hexagonal Ta2Nb3N5 (P-6m2, no. 187); rSCAN; electronic DOS in a window of about ±0.2 eV centered on the Fermi energy: 0.050 states/eV per atom
TiOHCl (Pmm2), -1.6% biaxial strain in the (001) plane; PBEsol; electronic DOS in a window of about ±0.2 eV centered on the Fermi energy: 0.404 states/eV per atom; Fermi velocity averaged over the Fermi surface: 2.302 10⁵ m/s; spin polarization near EF: 1.92 %; max. atomic spin moment ms: 0.679 μ_B; E_strained − E_unstrained: 3.782 meV/atom; average in-plane stress (tensile positive): -3.212 GPa
orthorhombic Ti4CN3 (Cmmm, no. 65), +1% biaxial strain in the (100) plane; AM05; electronic DOS in a window of about ±0.2 eV centered on the Fermi energy: 0.361 states/eV per atom; E_strained − E_unstrained: 3.828 meV/atom; average in-plane stress (tensile positive): 6.035 GPa
tetragonal SrFeSiO2 (P4/mmm, no. 123); r2SCAN; electronic DOS in a window of about ±0.2 eV centered on the Fermi energy: 0.355 states/eV per atom; spin polarization near EF: -8.98 %; max. atomic spin moment ms: 2.930 μ_B
tetragonal CaBe2Ge2 (P4/nmm, no. 129); PBE; electronic DOS in a window of about ±0.2 eV centered on the Fermi energy: 0.140 states/eV per atom
orthorhombic HfZrTi3N5 (Imm2, no. 44); revPBE; electronic DOS in a window of about ±0.2 eV centered on the Fermi energy: 0.386 states/eV per atom
monoclinic Ni3Sn4 (C2/m, no. 12), -3% biaxial strain in the (100) plane; rSCAN; electronic DOS in a window of about ±0.2 eV centered on the Fermi energy: 0.336 states/eV per atom
corundum-type Ti2O3 (R-3c); GFN1-xTB (tight binding); electronic DOS in a window of about ±0.2 eV centered on the Fermi energy: 1.807 states/eV per atom; E − E(Pnma): -127.8 meV/atom
TaVN2 (P-6m2), -1.2% biaxial strain in the (10-10) plane; PBE (remark: doubtful); electronic DOS in a window of about ±0.2 eV centered on the Fermi energy: 0.095 states/eV per atom
VCl3, freestanding sheet, +4.5% biaxial strain in its plane; PBE; electronic DOS in a window of about ±0.2 eV centered on the Fermi energy: 0.910 states/eV per atom; spin polarization near EF: 100 %; max. atomic spin moment ms: 1.728 μ_B
monoclinic Pt4Zn3Sn3 (P2/m, no. 10), on the lattice of Pt4Zn3Ge3; PBE; electronic DOS in a window of about ±0.2 eV centered on the Fermi energy: 0.242 states/eV per atom
hexagonal La2Lu2Si3 (P-6m2, no. 187), at 1.5 GPa; PBE; electronic DOS in a window of about ±0.2 eV centered on the Fermi energy: 1.063 states/eV per atom